Calculated properties

1. diamond-cubic Ge in Fd-3m, Co on Ge's site, at the measured lattice, charge -1, spin 1, about C3v symmetry, nucleus: Ge with 4 Ge at 2.44 to 2.46 Å, 3.99 Å from the atom with the most spin, mean of 3 alike: DD-PBE0 on HSE06 geometries (remark: a mean over unlike nuclei or directions; sensitive to the k-mesh; the isotropic part lacks core polarization) a_iso(⁷³Ge) -1.85 MHz, uniaxial part (A∥ − A_iso)/2 of the Ge-73 hyperfine tensor 0.23 MHz